DFT results

formula	symmetry	case	method	remark	result
monoclinic ZrO2	P21/c	Ti on Zr's site, in its lowest form at each charge	r2SCAN	the supercell may bias an open shell's anisotropy; not checked against measurements	P_min (q = -1, E_F at VBM), lowest principal value of the elastic dipole tensor P_ij (P > 0 for expansion) -6.1 eV; intermediate principal component of the defect elastic dipole in charge state -1, Fermi energy at the valence-band maximum, positive for a defect that expands the host -4.1 eV; most positive principal value of the elastic dipole tensor for charge state -1, Fermi level pinned at the VBM (positive for an expansive defect) 0.3 eV
HfO2	Pca21	C on O's site next to a vacancy of O, in the lowest form on its migration path	r2SCAN	a rival form or path lies close; not checked against measurements	algebraically smallest eigenvalue of P_ij, the elastic dipole tensor, in the 0 charge state (positive if the crystal expands) -5.1 eV; median of the three elastic dipole tensor eigenvalues for the defect with charge 0 (positive when the crystal tends to expand) 9.2 eV; maximum eigenvalue of the elastic dipole tensor P_ij for q = 0 (positive = expansive) 14.6 eV
monoclinic Ga2O3	-	As atom occupying a Ga lattice site, energetically preferred configuration in each charge state	HSE06	not checked against measurements	algebraically smallest eigenvalue of P_ij, the elastic dipole tensor, in the 0 charge state (positive if the crystal expands) 7.9 eV; median of the three elastic dipole tensor eigenvalues for the defect with charge 0 (positive when the crystal tends to expand) 10.5 eV; maximum eigenvalue of the elastic dipole tensor P_ij for q = 0 (positive = expansive) 12.3 eV
hexagonal La2O3	P-3m1	C on La's site, in its lowest form at each charge	DD-r2SCAN	the same atoms are lower as another defect; the supercell may bias an open shell's anisotropy; not checked against measurements	P_min (q = -3, E_F at VBM), lowest principal value of the elastic dipole tensor P_ij (P > 0 for expansion) 14.0 eV; intermediate principal component of the defect elastic dipole in charge state -3, Fermi energy at the valence-band maximum, positive for a defect that expands the host 18.8 eV; most positive principal value of the elastic dipole tensor for charge state -3, Fermi level pinned at the VBM (positive for an expansive defect) 23.4 eV
wurtzite GaN	P63mc	interstitial Co, in its lowest form at each charge	r2SCAN	not checked against measurements	P_min (q = +2, E_F at VBM), lowest principal value of the elastic dipole tensor P_ij (P > 0 for expansion) 9.5 eV; intermediate principal component of the defect elastic dipole in charge state +2, Fermi energy at the valence-band maximum, positive for a defect that expands the host 17.4 eV; most positive principal value of the elastic dipole tensor for charge state +2, Fermi level pinned at the VBM (positive for an expansive defect) 17.4 eV
α-quartz SiO2	-	H interstitial complexed with the H interstitial, energetically preferred configuration in each charge state	r2SCAN	not checked against measurements	algebraically smallest eigenvalue of P_ij, the elastic dipole tensor, in the 0 charge state (positive if the crystal expands) 1.8 eV; median of the three elastic dipole tensor eigenvalues for the defect with charge 0 (positive when the crystal tends to expand) 4.3 eV; maximum eigenvalue of the elastic dipole tensor P_ij for q = 0 (positive = expansive) 5.1 eV
bixbyite In2O3	Ia-3	interstitial F, in its lowest form at each charge	DD-r2SCAN	not checked against measurements	P_min (q = -1, E_F at VBM), lowest principal value of the elastic dipole tensor P_ij (P > 0 for expansion) 4.6 eV; intermediate principal component of the defect elastic dipole in charge state -1, Fermi energy at the valence-band maximum, positive for a defect that expands the host 8.8 eV; most positive principal value of the elastic dipole tensor for charge state -1, Fermi level pinned at the VBM (positive for an expansive defect) 8.8 eV
cubic Y2O3	-	N atom occupying an O lattice site complexed with the O vacancy, most stable configuration on the diffusion path	PBEsol	a rival form or path lies close; not checked against measurements	P_min (q = +1, E_F at VBM), lowest principal value of the elastic dipole tensor P_ij (P > 0 for expansion) -0.5 eV; intermediate principal component of the defect elastic dipole in charge state +1, Fermi energy at the valence-band maximum, positive for a defect that expands the host 5.3 eV; most positive principal value of the elastic dipole tensor for charge state +1, Fermi level pinned at the VBM (positive for an expansive defect) 6.6 eV
cubic diamond (C)	-	substitutional vanadium, energetically preferred configuration in each charge state	r2SCAN	-	algebraically smallest eigenvalue of P_ij, the elastic dipole tensor, in the 0 charge state (positive if the crystal expands) 28.7 eV; median of the three elastic dipole tensor eigenvalues for the defect with charge 0 (positive when the crystal tends to expand) 28.7 eV; maximum eigenvalue of the elastic dipole tensor P_ij for q = 0 (positive = expansive) 35.7 eV
hcp Ru	P63/mmc	interstitial C, in the lowest form on its migration path	RPBE	a rival form or path lies close; the same calculation in PBEsol missed its lab check	minimum principal component of the elastic dipole tensor (positive = expansive) 14.2 eV; P_2, elastic dipole tensor eigenvalue with P_1 ≤ P_2 ≤ P_3 (positive for expansion) 14.2 eV; maximum eigenvalue of the elastic dipole tensor P_ij (positive = expansive) 16.5 eV
quartz-type GeO2	-	B interstitial, most stable configuration on the diffusion path	r2SCAN	not checked against measurements	P_min (q = +1, E_F at VBM), lowest principal value of the elastic dipole tensor P_ij (P > 0 for expansion) -2.0 eV; intermediate principal component of the defect elastic dipole in charge state +1, Fermi energy at the valence-band maximum, positive for a defect that expands the host 0.9 eV; most positive principal value of the elastic dipole tensor for charge state +1, Fermi level pinned at the VBM (positive for an expansive defect) 9.0 eV
Ge-I	-	substitutional B complexed with substitutional P, energetically preferred configuration in each charge state	HSE06	-	algebraically smallest eigenvalue of P_ij, the elastic dipole tensor, in the 0 charge state (positive if the crystal expands) -13.3 eV; median of the three elastic dipole tensor eigenvalues for the defect with charge 0 (positive when the crystal tends to expand) -12.7 eV; maximum eigenvalue of the elastic dipole tensor P_ij for q = 0 (positive = expansive) -12.7 eV
4H-SiC	P63mc	Ir on Si's site, in its lowest form at each charge	r2SCAN	not checked against measurements	P_min (q = -1, E_F at VBM), lowest principal value of the elastic dipole tensor P_ij (P > 0 for expansion) 4.5 eV; intermediate principal component of the defect elastic dipole in charge state -1, Fermi energy at the valence-band maximum, positive for a defect that expands the host 9.7 eV; most positive principal value of the elastic dipole tensor for charge state -1, Fermi level pinned at the VBM (positive for an expansive defect) 15.2 eV
diamond cubic Si	#227	N-vacancy complex, most stable configuration on the diffusion path	r2SCAN	this method missed its lab check	algebraically smallest eigenvalue of P_ij, the elastic dipole tensor, in the 0 charge state (positive if the crystal expands) -35.7 eV; median of the three elastic dipole tensor eigenvalues for the defect with charge 0 (positive when the crystal tends to expand) -20.6 eV; maximum eigenvalue of the elastic dipole tensor P_ij for q = 0 (positive = expansive) -2.8 eV
MgO	Fm-3m	Hf on Mg's site, in its lowest form at each charge	r2SCAN	the supercell may bias an open shell's anisotropy; not checked against measurements	P_min (q = +1, E_F at VBM), lowest principal value of the elastic dipole tensor P_ij (P > 0 for expansion) 7.0 eV; intermediate principal component of the defect elastic dipole in charge state +1, Fermi energy at the valence-band maximum, positive for a defect that expands the host 10.0 eV; most positive principal value of the elastic dipole tensor for charge state +1, Fermi level pinned at the VBM (positive for an expansive defect) 10.0 eV
InGaZnO4	P2/m	W on In's site next to a vacancy of Ga, with its cations ordered, in its lowest form at each charge	HSE06	the supercell may bias an open shell's anisotropy; not checked against measurements	P_min (q = +2, E_F at VBM), lowest principal value of the elastic dipole tensor P_ij (P > 0 for expansion) -0.3 eV; intermediate principal component of the defect elastic dipole in charge state +2, Fermi energy at the valence-band maximum, positive for a defect that expands the host 3.6 eV; most positive principal value of the elastic dipole tensor for charge state +2, Fermi level pinned at the VBM (positive for an expansive defect) 12.3 eV